Calculated properties

At the r²SCAN on HSE06 geometries level, a vacancy of N in BN (F-43m) (charge 0, spin 1/2, about D2d symmetry, nucleus: B with 4 N at 1.56 Å, 2.52 Å from the atom with the most spin, mean of 8 alike) (remark: in a test radical the isotropic part was over 25% off the all-electron value) shows an isotropic hyperfine parameter a for ¹¹B of 8.48 MHz and a b(¹¹B) (A∥ = a + 2b) of 1.02 MHz.